Calculated properties

| formula | space group | system | functional | mean density of states in a window of roughly ±0.2 eV centred on E<sub>F</sub> [states/eV per atom] | strain energy E<sub>s</sub> [meV per atom] | uniaxial stress (+ tensile, − compressive) [GPa] |
|---|---|---|---|---|---|---|
| Ag<sub>3</sub>Cl<sub>5</sub> | C2/m | uniaxial ε_[010] = +3%, ε<sub>⊥</sub> = 0 | vdW-DF2 | 0.378 | 0.708 | 0.670 |